compound; case; functional; remark; reaction barrier referenced to the separately adsorbed reactants [eV]
reaction Rh(EtCp)(chd)* + O* → Rh(chd)* + cyclo[C(CH2CH3)CH(O)CHCHCH]* on Rh(100); chd: 1,3-cyclohexadiene; optB88-vdW//rev-vdW-DF2; "the same calculation in rev-vdW-DF2 missed its lab check; the path may rise further; only an estimate, as no saddle converged"; 0.50